crystal	space group	case	theory	defect's formation energy in mid-gap, under the growth that favours it [eV]	defect's formation energy in mid-gap on its cheapest site, under the growth that favours it [eV]
Mg2SnGeP4	No. 82	Ti_Ge defect	the study of a defect (r2SCAN, against HSE06's band edges)	1.41	1.41